amorphous InGaZnO<sub>4</sub>, O atom (bonded to 2 In and 1 Zn; 3.34 Å from the defect) at an O vacancy (charge 0; the missing O was bonded to 2 In and 2 Zn; nearest metals In at 1.4 Å, Zn at 1.8 Å, In at 2.4 Å, Zn at 2.8 Å and In at 3.8 Å)
functional: r²SCAN
remark: not checked against measurements; a learned potential made the glass; with the core hole its sign may differ
initial-state O 1s binding energy relative to the average for oxygen in the defect-free film: -0.29 eV
initial-state O 1s core-level shift (CLS) from the same atom's binding energy in the pristine structure: 0.21 eV